Computed values

r2SCAN with HSE06 band edges predicts that the Ar$_{i}$ defect in α-Si$_3$N$_4$ (remark: the carriers may be the host's own; a lower state may be missing) has a highest stable charge state of 0.00 e.
r2SCAN on r2SCAN+rVV10 geometries gives a Si atom (bonded to 4 C) of intact adsorbed SiMe4 on clean Rh(111) surface (coverage = 1.01/nm2) (remark: the hole is probably overscreened in this small cell) a final-state partial charge on Si from Bader analysis, including the charge of the core hole of 1.83 e and an extra electrons in the adsorbate's Bader volumes with the core hole relative to the ground state (overestimate of charge transfer) of 0.31.
HSE06+rVV10 on r2SCAN+rVV10 geometries gives Mg adatom on free-standing single-layer hexagonal BN with a four-atom vacancy (one N plus its three nearest neighbours) and 6 O-substituted rim atoms (adsorbed state, 68-atom supercell of the sheet) an E$_{HOMO}$ vs. vacuum level on the side with the atom of -4.38 eV and a lowest unoccupied eigenvalue aligned to the electrostatic vacuum potential on the atom's side of -1.28 eV.
r2SCAN predicts that the Zn$_{i}$ defect in zincblende Si$_{0.5}$Ge$_{0.5}$ (atomically ordered alloy, minimum-energy site along the migration pathway) (remark: a rival form or path lies close; not checked against measurements) has a relaxation volume for q = +2, E$_F$ at the VBM of 13.7 Å^3 and a relaxation volume for q = +2, E$_F$ at the CBM of 8.0 Å^3.
LDA predicts that a parallel-aligned MoS$_2$ bilayer undergoing in-plane interlayer translation from AbA BcB to AbA CaC registry (+4% in-plane biaxial strain, sites labeled bottom to top, uppercase for anions and lowercase for cations) (remark: not checked against measurements) has an in-plane lattice constant held at that of the equally strained single layer of 3.245 Å, a change in the electrostatic potential step (top vacuum minus bottom vacuum) of 203.0 mV, a switchable 2D polarisation (half the magnitude of the change in vertical dipole per unit area) of 0.899 pC/m, an interlayer sliding barrier of 22.86 meV per unit cell, an interlayer sliding barrier per unit area of 2.507 meV/Å^2 and a maximum interlayer shear stress of 685 MPa.
rev-vdW-DF2//r2SCAN+rVV10 gives hydroxylated bixbyite Y$_2$O$_3$(111) (3.1 bridging OH per nm²) with adsorbed H$_2$O (coverage 0.52 per nm², reacted: split into OH (on Y) and H (on O), 1 O-H bond opened) (remark: not checked against measurements; other products may be lower) a reactive chemisorption energy, gas-phase reference (negative = exothermic) of -0.98 eV.
r2SCAN+rVV10 gives wurtzite AlN with Mg on 12.5% of the cation sites and W on 4.17% of the cation sites (stress-free, one quasi-random Al40Mg6W2N48 cell, single domain) (remark: not checked against measurements) a piezoelectric coefficient e$_{33}$ of 1.85 C m⁻², a piezoelectric coefficient e$_{31}$ of -0.60 C m⁻², a piezoelectric coefficient e$_{15}$ of -0.27 C m⁻² and a piezoelectric modulus e$_{31}$,f of a laterally clamped film of -1.29 C m⁻².
r2SCAN+rVV10 gives polar orthorhombic (Pca21) ZrO$_2$ with Ti on 6.25% of the cation sites (biaxially strained (0%) (001) film, single Zr$_{30}$Ti$_2$O$_{64}$ SQS, coherent polarization reversal through the tetragonal structure) a transition-state cell volume normalized per cation site of 33.73 Å^3 and a theoretical band gap (at the transition state) of 3.59 eV.
transition-state theory on r2SCAN+rVV10 gives a single Cu atom adsorbed on a pseudomorphic Au bilayer on Ru(0001) (remark: not checked against measurements; the added element's arrangement is assumed) a Γ$_{hop}$ per path in the easiest direction at 25 °C of 8.2e+10 s⁻¹.
PBEsol predicts that SrIrP (space group P2$_1$3) (r²SCAN geometry) has an average carrier speed at the Fermi level of 4.82 ×10⁵ m/s.
DD-r2SCAN gives a F$_{O}$-F$_{i}$ pair in InGaZnO$_4$ (space group P2/m) (chemically ordered cations, lowest-energy relaxed structure in each charge state) (remark: the supercell may bias an open shell's anisotropy; not checked against measurements) a slope of defect formation energy vs. (001) biaxial tensile strain, charge state +1, Fermi level at VBM of -160 meV/% and a dE_f/dε (uniaxial stress ∥ [100], tensile ε > 0, q = +1, E$_F$ = E$_{VBM}$) of -39 meV/%.
RPBE-D3//r2SCAN+rVV10 gives AlCl3 adsorbed on bare Ge(100), with buckled dimers (p(2×2)) (coverage 0.78 per nm², intact) (remark: the same calculation in r2SCAN+rVV10 missed its lab check; counts from the monomer, though the vapour can be largely dimers) an adsorbate binding energy E$_b$ (more negative = stronger binding) of -1.48 eV.
r2SCAN ΔSCF on r2SCAN+rVV10 geometries predicts that a B atom (in BCl; bonded to Cl, and to 2 O of the surface) of the adsorbed product of the step O-H* + O-BCl2* → (O)2BCl* + HCl (earlier: BCl3 binds at O-H and loses Cl as HCl) on a-SiO$_2$ with OH coverage of 4.1 nm⁻² (coverage = 0.69/nm2) (remark: its lab check passed, but had no case like this; one small patch, and a learned potential made the glass; the surface is metastable, as it has a lower form; the product may have lower forms) has an E$_B$(B 1s) (adsorbate-free surface E$_{vac}$ = 0, calibrated to one experimental line) of 199.15 eV.
r2SCAN+rVV10//rev-vdW-DF2 predicts that the reaction TiCl4* + SiCl3* → TiCl3* + SiCl4* on Si-terminated TiSi(210) (axes b < c < a) (remark: the same calculation in rev-vdW-DF2 missed its lab check) has an activation energy relative to the separately adsorbed reactants of 1.97 eV.
PBEsol on HSE06 geometries predicts that the model's only Hf atom bonded to five O and one H in the amorphous HfO2 in a stack of HfO$_2$ on InAs(001) with In termination (remark: atoms' shifts narrowly missed their lab check; one small model of the interface; the frozen core made Hf's shifts 21% too large in test molecules) has an initial-state Hf 4f core-level shift relative to the mean line inside amorphous HfO$_2$ of -0.27 eV.
rev-vdW-DF2 on r2SCAN+rVV10 geometries predicts that one CO molecule in hydrogenated amorphous silicon carbon nitride (SiCN:H) with 39 at.% H (model composition Si$_{36}$N$_{22}$C$_{28}$H$_{54}$) (remark: not checked against measurements; the glass is a bond-switching model; for the intact gas, which may also react with the glass; in some cells the gas only turns or shifts at the saddle) has a gas permeation barrier, taken as the maximum insertion energy along the easiest path through the glass with respect to the free gas (median of 5 supercells) of 0.44 eV and a median of E$_{TS}$ − E$_{min}$ for diffusion over 5 cells (TS: highest point of the easiest path through the glass, min: lowest-energy site) of 0.61 eV.
HSE06 on r2SCAN geometries gives a Ga atom (neighbours O at 1.87, 1.88, 1.88 and 1.88 Å; H at 1.92 Å; nearest metal Zn at 3.02 Å; 1.92 Å from the defect) at interstitial H (charge 0; as H on metal; nearest metals Zn at 1.7 Å, Ga at 1.9 Å, In at 2.9 Å, Ga at 3.1 Å and In at 3.1 Å) in a-In–Ga–Zn–O with cation ratio In:Ga:Zn = 2:2:1 (remark: a learned potential made the glass; the structure isn't a minimum in HSE06; this method's Ga and In couplings were 30 to 70% too small in two measured radicals; the isotropic part lacks core polarization; this form is never the stable one in HSE06) a ⁶⁹Ga Fermi-contact hyperfine constant of -123 MHz, a principal hyperfine parameter A$_{ii}$(⁶⁹Ga), smallest by absolute value of -110 MHz, a principal ⁶⁹Ga hyperfine coupling constant of intermediate magnitude of -128 MHz and a principal ⁶⁹Ga hyperfine coupling constant of largest magnitude of -132 MHz.
optB88-vdW//rev-vdW-DF2 gives NO/CoSi(100) with mixed Co/Si termination (remark: the same calculation in rev-vdW-DF2 missed its lab check) an adsorption energy ΔE$_{ads}$ (exothermic negative) of -2.47 eV and a formation energy w.r.t. NH$_3$(g) + H$_2$O(g) + H$_2$(g) of 1.63 eV.
r2SCAN+rVV10 gives the reaction O-H* + Hf(NMe2)4 → O-Hf(NMe2)3* + HNMe2 (Hf(NMe2)4 = tetrakis(dimethylamido)hafnium) at a full inhibitor layer of ethanethiol (bound by EtSH + OH* → C2H5S* + H2O; 3.3 per nm²), less one molecule per cell, on amorphous HfO$_2$ with 6.7×10¹⁴ OH/cm² (cell footprint 1.19 nm²) (remark: not checked against measurements; one patch of a glass that a learned potential made; the separated products may be too high) a reaction energy including product desorption, relative to the separated reactants of -1.42 eV.
r2SCAN+rVV10 gives initially bare Al(111), after adsorbing 4.8 H per nm² (0.83 nm² cell) (remark: a rebuilt layer, which a real surface needn't reach) a mean net Bader charge before modification, lifted surface Al atoms bonded to 3 added H atoms of 0.01 e, a mean Bader charge after the modification, lifted surface Al bonded to 3 H of the added atoms of 2.00 e, a mean interatomic distance r(Al–Al) in the intact back bonds before the surface is modified, for a lifted surface Al that goes on to bind 3 added H of 2.820 Å and a ⟨d_Al–Al⟩ of intact back bonds on the modified surface (lifted surface Al bearing 3 added H) of 2.611 Å.
RPBE//rev-vdW-DF2 gives N(CH$_3$)$_3$(a) → CH$_3$N(CH$_2$)CH$_3$(a) + H(a) on the Cu(111) facet (remark: the reactant is unbound in this method, so this means little) an activation energy from the adsorbed reactant of 0.98 eV.
r2SCAN ΔSCF on r2SCAN+rVV10 geometries gives a C atom (in C13H17HfO; bonded to H, 2 C and Hf; C-C 1.41 to 1.42 Å, C-Hf 2.55 Å; one of 4 alike) of the adsorbed product of the step O-H* + Hf(MeCp)2Me(OMe) → O-Hf(MeCp)2(OMe)* + CH4 on hydroxylated α-Al2O3(0001), with 15.3 bridging OH per nm² (coverage 0.73 per nm²) (remark: its lab check passed, but had no case like this; the product may have lower forms) an E$_B$(C 1s) (adsorbate-free surface E$_{vac}$ = 0, calibrated to one experimental line) of 288.14 eV.
RPBE on rescaled r2SCAN geometries predicts that a free-standing 0.24 nm thick (100) film of PtAl (space group P213) (2 atomic layers, both faces Al/Pt-terminated and cut 0.92 Å above the next Al/Pt layer) has an electronic density of states at the Fermi energy, N(E$_F$) of 0.463 states/(eV atom).
r2SCAN+rVV10//rev-vdW-DF2 predicts that Al(CH$_3$)$_2$Cl on Al/Ni-terminated NiAl(110) in the presence of preadsorbed CO (8.5 × 10¹⁴ cm⁻²) (0.94 nm² of surface per periodic cell) (remark: the same calculation in rev-vdW-DF2 missed its lab check on clean surfaces) has an adsorption energy ΔE$_{ads}$ (exothermic negative) of -0.67 eV.
PBE0-D3(BJ)//ωB97X-D3(BJ) predicts that gaseous Zn(OH)(Me-amd) (name: (N,N'-dimethylacetamidinato)(hydroxo)zinc) (remark: not checked against measurements; the ion is at best metastable) has a VDE (anion) of 0.70 eV.
PBE0-D3(BJ)//ωB97X-D3(BJ) predicts that gaseous Ga(OH2)⁻ (triplet, in loosely held pieces, anion of: aquagallium) (remark: the singlet is spin-contaminated, so the true gap is probably about twice this) has a singlet energy relative to the triplet (without ZPE) of 0.16 eV.
transition-state theory on HSE06-D3(BJ)//r2SCAN+rVV10 predicts that the etch step (*Si)2SiCl2 → the surface without it + SiCl2(g) (SiCl2 leaving; once the site has reacted with 1 HCl) on mono-Cl-terminated Si(111), one Cl per top-layer Si (simulation cell with a 1.15 nm² cross-section parallel to the surface) (remark: r2SCAN+rVV10 missed its lab check on barriers; includes the strain of a crowded layer; the products lie above the transition state) has a log10[k(25 °C)/s⁻¹] for crossing the barrier of -18.8, a log10[k(250 °C)/s⁻¹] for crossing the barrier of -4.4 and a log10[k(600 °C)/s⁻¹] for crossing the barrier of 3.2.
optB88-vdW//rev-vdW-DF2 gives cleavage of hydrogen from surface-bound CH$_3$CH(CH$_3$)NCHCH$_3$, with CH$_3$CH(CH$_3$)NCCH$_3$ and H both staying adsorbed, on θ-CuAl$_2$(001) terminated by aluminum (remark: not checked against measurements) a reaction energy at infinite separation of the adsorbed species of 0.70 eV.
PBEsol gives the open step along [11-2] on the (111) surface of Ir (space group Fm-3m) (unreconstructed, one layer high, from the vicinal (465) surface with terraces 13.6 Å wide) (remark: the same calculation in r2SCAN+rVV10 missed its lab check) a step formation energy E$_{step}$ per unit cell along the step of 1415 meV and an E$_{step}$ per unit length of 301.3 meV/Å.
scalar-relativistic Hartree-Fock predicts that an isolated pair of neutral Rh and Bi atoms (lowest electronic state found, head-on collision, by centre-of-mass energy) (remark: not checked against measurements) has a distance of closest approach at 300 eV of 1.018 Å, a distance of closest approach at 1000 eV of 0.760 Å and a distance of closest approach at 3000 eV of 0.557 Å.
harmonic transition-state theory on rev-vdW-DF2 predicts that the reaction CH2C* + O* → CHC* + OH* on Mo(111) (remark: this method missed its lab check on barriers) has a log10 of the forward rate constant in s⁻¹ at 200 °C, per site at unit coverages of 4.5, a log10 of the forward rate constant in s⁻¹ at 300 °C, per site at unit coverages of 5.9, a log10 of the forward rate constant in s⁻¹ at 400 °C, per site at unit coverages of 6.9 and a log10 of the reverse rate constant in s⁻¹ at 300 °C, per site at unit coverages of 4.9.
LAK + Boltzmann transport predicts that P-3m1 Pt2Al3(01-12) with one adsorbed O atom per cell (simulation cell covering 151 Å² of surface) (remark: the same calculation in r2SCAN missed its lab check on pure metals) has a drift-momentum loss fraction 1 − p on electron scattering (specular = 0) of 0.615, a direction-averaged (ρ − ρ$_{bulk}$)·d per surface of a thick film of 17.92 μΩ cm nm, a surface-scattering contribution to the resistivity–thickness product per surface, thick-film limit, current along [2-1-10] of 7.51 μΩ cm nm, a surface-scattering contribution to the resistivity–thickness product per surface, thick-film limit, current along [01-1-1] of 28.40 μΩ cm nm, a non-specular (diffuse) scattering cross section per defect of 13.7 Å² and a rise in ρd above the clean-surface value, normalised to one defect per nm² of 4.00 μΩ cm nm.